DFT results

crystal, symmetry, theory, "orbital moments (spins along c, Fe) [μB]", "orbital moments (spins along a, Fe) [μB]"
FeRuS2, P-4m2, r²SCAN+SOC, 0.005, 0.043